DFT-HSE06 predicts that the As_N defect in β-Si3N4 (space group P63/m) (N site in a shell of 3 Si, mean radius 1.74 Å, charge states -3 and -4 with net moments of 1 μB and 0 μB respectively) (remark: it has rearranged away from the named sites; one charge is never the lowest (negative U); an unsure charge correction; such values missed their lab check) has a full width at half maximum of the emission band at 0 K for hole capture at charge -4 of 0.47 eV. HISS predicts that the Ta_Si defect in diamond cubic Si (M_tot = 1 μ_B at q = 0, M_tot = 2 μ_B at q = -1) (remark: such values missed their lab check) has a PL band width W(0 K) for electron capture by the 0 state of 0.07 eV and a full width at half maximum of the emission band at 0 K for hole capture at charge -1 of 0.07 eV. HISS predicts that the Va_Si defect in zinc-blende SiGe (space group F-43m) (ordered alloy, total magnetic moment 3 μB for q = -1 and 2 μB for q = -2) (remark: the spin is unsure; such values missed their lab check) has a full width at half maximum of the emission band at 0 K for hole capture at charge -2 of 0.12 eV. DD-r2SCAN predicts that the Ru_i defect in alpha-Al2O3 (space group R-3c) (net spin moment: 1 μB for charge +3, 0 μB for charge +2, metastable defect configuration for charge +2) (remark: such values missed their lab check) has a PL band width W(0 K) for electron capture by the +3 state of 0.76 eV and a full width at half maximum of the emission band at 0 K for hole capture at charge +2 of 0.74 eV. HISS gives Ge on N's site in wurtzite GaN (space group P63mc) (net spin 3 μB at charge +2 and 2 μB at charge +1, in a metastable form at charge +1) (remark: such values missed their lab check) a PL band width W(0 K) for electron capture by the +2 state of 0.40 eV and a full width at half maximum of the emission band at 0 K for hole capture at charge +1 of 0.39 eV. DFT-HSE06 gives the Ir_i defect in monoclinic HfO2 (M_tot = 0 μ_B at q = +1, M_tot = 1 μ_B at q = 0) (remark: one charge is never the lowest (negative U); the host also self-traps holes; such values missed their lab check) a full width at half maximum of the emission band at 0 K for hole capture at charge 0 of 0.52 eV. DD-r2SCAN predicts that the O_C defect in 4H-SiC (hexagonal C site, spin moment 0 μB in charge state +2 and 1 μB in charge state +1) (remark: such values missed their lab check) has a full width at half maximum of the emission band at 0 K for hole capture at charge +1 of 0.39 eV. DD-r2SCAN gives the As_O defect in beta-Ga2O3 (space group C2/m) (O site surrounded by 3 Ga atoms averaging 1.91 Å away, m_tot(q = +3) = 0 μB, m_tot(q = +2) = 1 μB, q = +3 not in its ground-state configuration) (remark: it has rearranged away from the named sites; a lower electronic state was found; one charge is never the lowest (negative U); the host also self-traps holes; such values missed their lab check) a full width at half maximum of the emission band at 0 K for hole capture at charge +2 of 0.43 eV. DFT-r2SCAN predicts that the Va_Si defect in HfSiO4 (space group I41/amd) (M_tot = 2 μ_B at q = -2, M_tot = 1 μ_B at q = -3) (remark: one charge is never the lowest (negative U); the spin is unsure; such values missed their lab check) has a PL band width W(0 K) for electron capture by the -2 state of 0.45 eV. DD-r2SCAN gives N on O's site in InGaZnO4 (space group P2/m) (with its cations ordered, on the O site with 2 Ga + 2 Zn neighbours at a mean 1.99 Å, net spin 2 μB at charge +3 and 1 μB at charge +2) (remark: one charge is never the lowest (negative U); the spin is unsure; an unsure charge correction; such values missed their lab check) a PL band width W(0 K) for electron capture by the +3 state of 0.50 eV. HISS predicts that the Ga_Si defect in quartz (SiO2) (space group P3221) (M_tot = 1 μ_B at q = 0, M_tot = 0 μ_B at q = -1) (remark: such values missed their lab check) has a PL band width W(0 K) for electron capture by the 0 state of 0.74 eV.